Simulation summary

With HSE06 hybrid DFT, we obtain for Cu on Al's site in alpha-Al2O3 in R-3c (charge 0, spin 1, about C3 symmetry, nucleus: Al with 6 O at 1.86 to 1.97 Å, 2.79 Å from the atom with the most spin, mean of 3 alike) a quadrupole coupling eQVzz/h of ²⁷Al of 1.55 MHz, a field-gradient asymmetry η of 0.58, a net spin on the atom (in its Voronoi cell) of -0.002 electrons, a net s spin on the atom (in its PAW sphere) of -0.001 electrons, a net p spin on the atom (in its PAW sphere) of -0.001 electrons and a net d spin on the atom (in its PAW sphere) of -0.001 electrons.